We ran r2SCAN+rVV10 on Pt3 Sb5 Ti1 in P1 and found that its density is 10.47 g/cm³, its energy above competing phases is 121 meV/atom, its cohesive energy is 4.66 eV/atom and its states at Fermi level is 0.12 per eV per atom.
We ran r²SCAN on Ir2 Si3 in Pca2<sub>1</sub> and found that its density is 10.82 g/cm³, its energy above competing phases is 182 meV/atom, its cohesive energy is 6.15 eV/atom and its states at Fermi level is 0.06 per eV per atom.
We ran r2SCAN+rVV10 on Al1 As1 O4 Sn1 in P-1 and found that its density is 4.83 g/cm³, its energy above competing phases is 176 meV/atom, its cohesive energy is 5.12 eV/atom and its states at Fermi level is 0.05 per eV per atom.
When S5 Sn1 V1 Y1 in P4/nmm is calculated with r2SCAN+rVV10, the density is 4.07 g/cm³, the energy above competing phases is 295 meV/atom, the cohesive energy is 4.57 eV/atom and the states at Fermi level is 0.20 per eV per atom.
When rhombohedral K<sub>2</sub>Sn<sub>2</sub>O<sub>3</sub> is calculated with r²SCAN, the density is 4.05 g/cm³, the energy above competing phases is 5 meV/atom and the cohesive energy is 3.98 eV/atom. As measured, K2Sn2O3 (R-3m) has a density of 3.98 g/cm³ (rhombohedral).
When Co2Ru5 in R-3m is calculated with r²SCAN, the density is 11.42 g/cm³, the energy above competing phases is 134 meV/atom, the cohesive energy is 5.71 eV/atom and the states at Fermi level is 0.96 per eV per atom.
When Ce1 Cu4 Mg1 in F-43m is calculated with r²SCAN, the density is 7.33 g/cm³, the energy above competing phases is 0 meV/atom, the cohesive energy is 3.69 eV/atom and the states at Fermi level is 0.66 per eV per atom.
When Li2NiO2 in Immm is calculated with r2SCAN+U, the density is 3.76 g/cm³ and the energy above competing phases is 56 meV/atom.
When Fe1 O6 Ta2 in P-1 is calculated with r2SCAN+U+rVV10, the density is 7.67 g/cm³. Measurements on Fe1 O6 Ta2 (tapiolite, P42/mnm) find a density of 7.9 g/cm³.
We ran r²SCAN on Ca1 Pt2 Si1 in Cmcm and found that its density is 10.72 g/cm³, its energy above competing phases is 121 meV/atom, its cohesive energy is 5.49 eV/atom and its states at Fermi level is 0.43 per eV per atom.
When C1 Fe2 Ga1 Th1 in Cmcm is calculated with r²SCAN, the density is 9.13 g/cm³, the energy above competing phases is 53 meV/atom, the cohesive energy is 5.43 eV/atom and the states at Fermi level is 0.32 per eV per atom.
When Cu2 O4 Ti1 in Imma is calculated with r2SCAN+U, the density is 5.39 g/cm³, the energy above competing phases is 119 meV/atom and the states at Fermi level is 0.22 per eV per atom.
When K14 O16 P4 Se3 in P1 is calculated with r²SCAN, the density is 2.79 g/cm³ and the cohesive energy is 4.28 eV/atom.
When Ge3 Ta2 Zr1 in Pnma is calculated with r²SCAN, the density is 10.79 g/cm³, the energy above competing phases is 262 meV/atom, the cohesive energy is 5.84 eV/atom and the states at Fermi level is 0.36 per eV per atom.
We ran r²SCAN on Ga8 Y3 in C2/m (no spin) and found that its density is 6.25 g/cm³, its cohesive energy is 3.81 eV/atom and its states at Fermi level is 0.251 per eV per atom.
When B-phase VO<sub>2</sub> is calculated with r2SCAN+U, the density is 4.04 g/cm³ and the states at Fermi level is 0.25 per eV per atom. In experiments on VO2 (C2/m), the density is 4.05 g/cm³ (VO2(B)).